Calculated properties

When an In atom (bonded to 5 O at 2.04 to 2.23 Å) (the lower in coupling of 2 such) in low-density amorphous InGaZnO₄ (4.75 g/cm³) (quenched structure 8, no defects) is calculated with r²SCAN (remark: such values missed their lab check, which had only other elements; a learned potential made the glass), the ¹¹⁵In quadrupole coupling C_Q (eQV_zz/h) is -305 MHz and the quadrupole asymmetry parameter η is 0.62.